monoclinic Ti<sub>5</sub>Nb<sub>2</sub>N<sub>7</sub> (No. 12), point defect V<sub>N</sub><sup>×</sup> (site 4 of 4), relative to the pure elements, supercell of 42 atoms / PET-OMat-S (machine-learned potential) / ΔE<sub>f</sub> 2.16 eV